First-principles data

PET-MAD-S 1.6 (machine-learned potential) run on (110) Au4Pd4Hf surface (I4/mmm, #139), 12.2 Å film finished: surface energy per unit area = 1.13 J/m^2
LDA run on (010) BiInCuCo surface (Pmc21, #26), 16.4 Å film (remark: doubtful: it includes the strain energy of another functional's geometry) finished: surface energy per unit area = 0.68 J/m^2
HISS run on (11-20) AlRu4Ta2Ti surface (R-3m, #166), 10.9 Å film (remark: doubtful: it includes the strain energy of another functional's geometry) finished: surface energy per unit area = 2.93 J/m^2
r²SCAN run on (010) Cu3Ni2Pt surface (Cm, #8), 6.5 Å film (remark: doubtful) finished: surface energy per unit area = 2.00 J/m^2